Computed values

Crystal  Symmetry  System  Theory  Result
Sn2Pb3STe4  Imm2  -  PBEsol0  theoretical E_gap 1.28 eV
CoAg2Cu  R3m  (11-20) slab, 5.4 Å film  PBEsol+DMFT  max. long-lived d moment (PM state) 1.611 μ_B; max. instantaneous d moment 1.853 μ_B; QP mass enhancement 5.262